Simulation summary

* hafnium tantalum carbide Hf<sub>2</sub>Ta<sub>3</sub>C<sub>5</sub> (I4/mmm): MACE-MPA-0 (machine-learned potential) elastic constant C<sub>44</sub> 203.2 GPa, polycrystalline Poisson's ratio ν (Hill average) 0.227, polycrystalline P-wave velocity 6.844 km s⁻¹, transverse wave speed c<sub>T</sub> in a polycrystalline solid 4.067 km s⁻¹, elastic Debye temperature θ<sub>D</sub> 591.6 K
* Mn-Fe compound MnFe<sub>3</sub> (R-3m): MEAM (force field) elastic constant C<sub>44</sub> 32.89 GPa, polycrystalline Poisson's ratio ν (Hill average) 0.382, polycrystalline P-wave velocity 5.308 km s⁻¹, transverse wave speed c<sub>T</sub> in a polycrystalline solid 2.316 km s⁻¹, elastic Debye temperature θ<sub>D</sub> 340.9 K
* PtCrSb2 (P-3m1): MACE-MPA-0 (machine-learned potential) elastic constant C<sub>44</sub> 37.12 GPa, polycrystalline Poisson's ratio ν (Hill average) 0.327, polycrystalline P-wave velocity 3.675 km s⁻¹, transverse wave speed c<sub>T</sub> in a polycrystalline solid 1.864 km s⁻¹, elastic Debye temperature θ<sub>D</sub> 226.1 K
* Si<sub>3</sub>Ge<sub>2</sub>Sn (P3m1): PET-OMat-S (machine-learned potential) elastic constant C<sub>44</sub> 38.33 GPa, polycrystalline Poisson's ratio ν (Hill average) 0.225, Vickers hardness H<sub>V</sub> from an empirical formula 6.436 GPa
* ordered Sn<sub>0.2</sub>Ge<sub>0.8</sub>S<sub>0.2</sub>Te<sub>0.8</sub> (R3m): PET-MAD-S 1.6 (machine-learned potential) elastic constant C<sub>44</sub> 29.05 GPa, polycrystalline Poisson's ratio ν (Hill average) 0.210, polycrystalline P-wave velocity 3.187 km s⁻¹, transverse wave speed c<sub>T</sub> in a polycrystalline solid 1.930 km s⁻¹, elastic Debye temperature θ<sub>D</sub> 210.2 K
* Ru-Fe-Pd-Ni compound Ru<sub>2</sub>Fe<sub>2</sub>PdNi<sub>3</sub> (P4mm): MACE-MPA-0 (machine-learned potential) elastic constant C<sub>44</sub> 132.4 GPa, polycrystalline Poisson's ratio ν (Hill average) 0.308
* ordered LiTa<sub>0.5</sub>Nb<sub>0.5</sub>O<sub>3</sub> (R3): DFT (PBEsol) elastic constant C<sub>44</sub> 74.44 GPa, polycrystalline Poisson's ratio ν (Hill average) 0.238, polycrystalline P-wave velocity 6.069 km s⁻¹, transverse wave speed c<sub>T</sub> in a polycrystalline solid 3.559 km s⁻¹, elastic Debye temperature θ<sub>D</sub> 536.4 K
* TaSiC<sub>2</sub> (P3m1): PET-OMAD-S (machine-learned potential) elastic constant C<sub>44</sub> 52.13 GPa, polycrystalline Poisson's ratio ν (Hill average) 0.317